Simulation summary

| crystal | space group | method | assured m*_DOS,h (HSE06) [m₀] | HSE06 mean in-plane hole mass [m₀] |
|---|---|---|---|---|
| hexagonal WMoS4 | #187 | HSE | 0.84 | 0.99 |